Crystal & Case & Method & Remark & Isotropic ²⁷Al hyperfine coupling a [MHz] & Axial ²⁷Al hyperfine coupling b (A∥ = a + 2b) [MHz] \\
\hline
wurtzite aluminium nitride & Zr(Al)–Sc(Al) complex, charge -1, spin 1, about Cs symmetry, nucleus: Al with 4 N at 1.87 to 1.88 Å, 2.89 Å from the atom with the most spin, mean of 2 alike & r²SCAN on HSE06 geometries & the isotropic part lacks core polarization & 3.74 & 0.74 \\